Calculated properties

ωB97X-D3(BJ) gives gaseous Pd(OH)(Me-amd)⁻ (doublet, anion of: (N,N'-dimethylacetamidinato)(hydroxo)palladium) a ZPE of 3.856 eV.
ωB97X-D3(BJ) gives gaseous CoCp(py)⁺ (quartet, cation of: (cyclopentadienyl)(pyridine)cobalt) a ZPE of 4.808 eV.